Computed values

## Y6TeO12 in R-3, interstitial Y
r2SCAN with HSE06 band edges results
remark: further charges may be stable
transition level above valence band (+3/+1): 2.46 eV
transition level below conduction band (+3/+1): 2.28 eV

## MgMoTeO6 in P21212, interstitial H, in the growth that favours it most
r2SCAN+rVV10 with HSE06 band edges results
formation energy with Fermi level in mid gap: 0.34 eV

## ilmenite-type CuVO3 in R-3, substitutional silicon on the vanadium site (Si_V)
r2SCAN with HSE06 band edges results
transition level above valence band (0/-1): 0.10 eV
transition level below conduction band (0/-1): 1.35 eV

## Ca5Au3 in I4/mcm, (001) surface, ending in half a plane of Au over 2 Ca
r2SCAN results
outer atoms move out from slab middle (Au): -0.69 Å

## (001) Nd3TaO7 surface in C2221, outermost layer O, subsurface O and NdTa, from the bulk band edges
HSE06 results
remark: 4f levels left out
electron affinity: 1.5 eV

## (001) Zn3MnSe4 surface in I-42m, outermost layer half a plane of Zn, subsurface 2 Se
r2SCAN results
surface energy: 0.6 J/m2

## Sr5Cu2O8 in I4/mmm, (100) surface, ending in SrCu2O4 over Sr2O2, from the bulk band edges
HSE06 results
ionization energy: 5.9 eV

## HfNbCoSi2 in C2/m, (20-1) surface, ending in Hf over NbSi
r2SCAN results
work function: 3.7 eV

## Ge-I, pair made of a substitutional gallium impurity and a substitutional sulfur impurity (Ga_Ge–S_Ge)
r2SCAN results
binding energy (positive if they attract) (Ga_Ge(-1) + S_Ge(+2) → Ga_Ge–S_Ge(+1)): 1.00 eV

## YPS4 in I41/acd, substitutional calcium on the yttrium site (Ca_Y), site 8a at 0 0.25 0.38
HSE06 results
remark: further charges may be stable
transition level above valence band (+1/-1): 0.36 eV
transition level below conduction band (+1/-1): 2.85 eV

## Hg4BeSe5 in I-4, mercury on the selenium site (Hg_Se), site 8g at 0.08 0.82 0.79, in the growth that favours it most
r2SCAN+rVV10 with HSE06 band edges results
formation energy with Fermi level in mid gap: 0.42 eV

## AlPS4 in P-42c, sulfur self-interstitial (S_i)
r2SCAN+rVV10 with HSE06 band edges results
unpaired electrons (charge +1): 1
unpaired electrons (charge 0): 0.00
unpaired electrons (charge -2): 0.00

## (10-11) SrZn2As2 surface in P-3m1, outermost layer Zn, subsurface As, from the bulk band edges
HSE06 results
electron affinity: 2.7 eV

## La2Zr2O7 in C2/m, substitutional niobium on the zirconium site (Nb_Zr)
r2SCAN with HSE06 band edges results
unpaired electrons (charge +1): 0.00
unpaired electrons (charge 0): 1
unpaired electrons (charge -1): 2

## bixbyite In2O3 in Ia-3, pair made of substitutional zirconium on the indium site and a vacancy on the indium sublattice (Zr_In–V_In)
HSE06 results
remark: the host may rearrange around Zr_In–v_In(+1)
transition level above valence band (+1/-2): 1.75 eV
transition level below conduction band (+1/-2): 0.85 eV

## monoclinic HfO2, pair made of substitutional carbon on the oxygen site and substitutional tungsten on the hafnium site (C_O–W_Hf)
PBE0 results
remark: the host may rearrange around C_O–W_Hf(+7); C_O–W_Hf(+7) may not be converged; C_O–W_Hf(+5) has rearranged away from the named sites; C_O–W_Hf can rearrange into a lower defect
transition level above valence band (+7/+5): 1.91 eV

## (31-42) NiSc7Cl12 surface in R-3, outermost layer Sc, subsurface NiSc5Cl12
r2SCAN results
filled surface states above valence top: 0.14 eV
tensile surface stress averaged over directions: 0.5 N/m

## (100) DyAgSe2 surface in I41md, outermost layer DyAgSe2, subsurface DyAgSe2
r2SCAN results
outer atoms move out from slab middle (Dy): -0.11 Å

## (110) Tl3BiCl6 surface in P42/m, outermost layer half a plane of Tl, subsurface Cl, from the bulk band edges
r2SCAN+rVV10 results
ionization energy: 6.2 eV

## (10-12) MoN2 surface in P63/mmc, outermost layer MoN2, subsurface MoN2, from the bulk band edges
r2SCAN results
electron affinity: 3.8 eV

## BaMoxNb1−xO3 (x = 0.5) in Pm-3m, randomly substituted solid solution
r2SCAN+U results
mean sizes of spin moments in atomic spheres (Nb): 0.06 μB
mean sizes of spin moments in atomic spheres (Mo): 1.48 μB

## (110) Ni5O8 surface in C2/m, outermost layer O, subsurface O and Ni
r2SCAN+U results
surface energy: 1.2 J/m2

## (01-12) ordered Zr0.75Ti0.25N surface in R-3m, outermost layer half a plane of N, subsurface half a plane of Zr, half a plane of N and ZrTi
r2SCAN results
outer atoms move out from slab middle (N): -0.41 Å

## CdSnAsP in I212121, vacancy on the tin sublattice (V_Sn), in the growth that favours it most
r2SCAN+rVV10 with HSE06 band edges results
formation energy with Fermi level in mid gap: 1.59 eV